Calculated properties

Formula & Space group & Case & Method & Result \\
\hline
HfTi2NiSi4 & Pm & -3% biaxial strain in the (010) plane, other dimensions held & PET-OMat-S (machine-learned potential) & E_strain 28.67 meV per atom; mean in-plane stress (negative in compression) -11.14 GPa \\
ZrSi4C5 & P3m1 & - & PET-OMat-S (machine-learned potential) & ΔHf -0.10 eV atom⁻¹ \\